Calculations on tetragonal (P4mm) KNbO3(001) sandwiched between short-circuited Pt(001) electrodes (17 cation planes thick, ending in NbO2, fcc Pt strained to fit the film, abrupt single-domain model) with TASK on r2SCAN+rVV10 geometries (remark: not checked against measurements; sensitive to the k-mesh; carriers spilled into the film in r2SCAN+rVV10, so barriers and fields reflect a pinned band edge, not the interface) yield an out-of-plane electric field Ez inside the film (negative if antiparallel to P) of -1.9 MV/cm.

With r2SCAN+rVV10, we obtain for a shorted capacitor of polar (Pca21) Hf0.5Zr0.5O2 (001) between NbN(001) electrodes (8 cation planes thick, ordered alloy, rock-salt NbN strained to fit the film, abrupt single-domain model, polarization counted from cubic fluorite) (remark: not checked against measurements; the electrode is strained by up to 6.6%; the film became distorted at an interface) an out-of-plane electric field Ez inside the film (negative if antiparallel to P) of -4.5 MV/cm.

Calculations on a ferroelectric Pca2_1 ZrO2(001) film sandwiched between Ir(111) electrodes under short-circuit conditions (8 cation planes thick, fcc Ir strained to fit the film, abrupt single-domain model, polarization counted from cubic fluorite) with RPBE on r2SCAN+rVV10 geometries (remark: not checked against measurements; the electrode is strained by up to 6.2%) yield an out-of-plane electric field Ez inside the film (negative if antiparallel to P) of -1.5 MV/cm.

Calculations on the short-circuited TiN(111)/Pca2_1-Hf0.5Zr0.5O2(001)/TiN(111) heterostructure with each electrode terminated by its Ti plane (8 cation planes thick, ordered alloy, rock-salt TiN strained to fit the film, abrupt single-domain model, polarization counted from cubic fluorite, with 1/2 O added for each outermost cation at its top interface, polarized toward the top interface) with LDA on r2SCAN+rVV10 geometries (remark: not checked against measurements) yield an out-of-plane electric field Ez inside the film (negative if antiparallel to P) of -1.9 MV/cm.

Calculations on a shorted thin-film capacitor of wurtzite-structured Al0.67Sc0.33N(0001) with Ti-terminated TiN(111) as top and bottom electrodes (8 cation planes thick, ordered alloy with zigzag chains of the rarer cation, at +2% biaxial strain, rock-salt TiN strained to fit the film, abrupt single-domain model) with PBEsol on r2SCAN+rVV10 geometries (remark: not checked against measurements; a band edge may be pinned at the Fermi level) yield an out-of-plane electric field Ez inside the film (negative if antiparallel to P) of 5.5 MV/cm.

With r2SCAN+rVV10, we obtain for a shorted capacitor of polar (Pca21) Hf0.5Zr0.5O2 (001) between N-ended MoN(0001) electrodes (8 cation planes thick, ordered alloy, NiAs-type MoN strained to fit the film, abrupt single-domain model, polarization counted from cubic fluorite) (remark: not checked against measurements; the electrode is strained by up to 8.1%; an electrode reconstructed) an out-of-plane electric field Ez inside the film (negative if antiparallel to P) of 2.0 MV/cm.

Calculations on a shorted capacitor of tetragonal (P4mm) PbZr0.5Ti0.5O3 (001) between RuO2-ended SrRuO3(001) electrodes (17 cation planes thick, ending in PbO, ordered alloy, cubic perovskite SrRuO3 strained to fit the film, abrupt single-domain model) with r2SCAN+rVV10 (remark: not checked against measurements; sensitive to spin) yield an out-of-plane electric field Ez inside the film (negative if antiparallel to P) of -3.4 MV/cm.

Calculations on a ferroelectric Pca2_1 Hf0.5Zr0.5O2(111) film sandwiched between Ru(0001) electrodes under short-circuit conditions (6 cation planes thick, ordered alloy, hcp Ru strained to fit the film, abrupt single-domain model, polarization counted from cubic fluorite, with Ta in place of all the outermost cations and 1/2 O added for each outermost cation at its top interface, polarized toward the top interface) with r2SCAN+rVV10 (remark: not checked against measurements; the film became distorted at an interface) yield an out-of-plane electric field Ez inside the film (negative if antiparallel to P) of -3.0 MV/cm.

Calculations on a shorted capacitor of polar (Pca21) HfO2 (111) between Mo-ended MoN(0001) electrodes (6 cation planes thick, NiAs-type MoN strained to fit the film, abrupt single-domain model, polarization counted from cubic fluorite) with LDA on r2SCAN+rVV10 geometries (remark: not checked against measurements; the electrode is strained by up to 5.9%) yield an out-of-plane electric field Ez inside the film (negative if antiparallel to P) of -0.7 MV/cm.

Calculations on a shorted capacitor of wurtzite AlN (0001) between Cu(111) electrodes (8 cation planes thick, fcc Cu strained to fit the film, abrupt single-domain model) with LDA on r2SCAN+rVV10 geometries (remark: not checked against measurements) yield an out-of-plane electric field Ez inside the film (negative if antiparallel to P) of -2.4 MV/cm.

Calculations on tetragonal (P4mm) BaTiO3(001) sandwiched between short-circuited Pt(001) electrodes (9 cation planes thick, ending in TiO2, fcc Pt strained to fit the film, abrupt single-domain model, polarity named as it started) with r2SCAN+rVV10 (remark: not checked against measurements; the film is so thin that its interfaces distort its middle; the film lost most of its polarization as it relaxed; carriers spilled into the film in r2SCAN+rVV10, so barriers and fields reflect a pinned band edge, not the interface) yield an out-of-plane electric field Ez inside the film (negative if antiparallel to P) of -0.3 MV/cm.

With PBEsol on r2SCAN+rVV10 geometries, we obtain for a shorted MIM capacitor with a wurtzite AlN(0001) dielectric and Rh(111) electrodes (8 cation planes thick, fcc Rh strained to fit the film, abrupt single-domain model) (remark: not checked against measurements) an out-of-plane electric field Ez inside the film (negative if antiparallel to P) of -0.3 MV/cm.